DFT (LDA) gives ZrNbMo₂Ge₂ in P4mm, tetragonal a formation energy from the elements of -0.45 eV/atom. optB88-vdW predicts that HfSn2Se6 in C2/m has a formation energy from the elements of -0.63 eV/atom. DFT-r2SCAN gives VFeRhPt in Pmmm, orthorhombic (remark: doubtful) a formation energy from the elements of -0.48 eV/atom. optB88-vdW gives WAgNi₄ in F4̄3m, cubic a formation energy from the elements of 0.13 eV/atom. rev-vdW-DF2 gives Li₂In₂S₃Se in C2, monoclinic (remark: doubtful: it includes the strain energy of another functional's geometry) a formation energy from the elements of -0.99 eV/atom. DFT-HSE06 predicts that Ni3In2Ge in P6/mmm has a formation energy from the elements of -0.19 eV/atom. rMS-RPBEl gives MgAg₂GeSe₄ in I4̄, tetragonal (remark: doubtful: it includes the strain energy of another functional's geometry) a formation energy from the elements of -0.41 eV/atom. AM05 predicts that CaPdAgSi₂ in I4̄m2, tetragonal (remark: doubtful: it includes the strain energy of another functional's geometry) has a formation energy from the elements of -0.56 eV/atom.